Simulation summary

PBEsol on HSE06 geometries run on cubic indium oxide, technetium-on-indium substitution, charge +3, spin 1/2, on the In site with 6 O at a mean 2.19 Å, about C2 symmetry, nucleus: In with 6 O at 2.10 to 2.34 Å, 3.4 Å from the atom with the most spin, mean of 2 alike finished: quadrupolar coupling constant CQ of ¹¹⁵In = 139 MHz, atomic spin population (Voronoi partitioning) = 0.012 electrons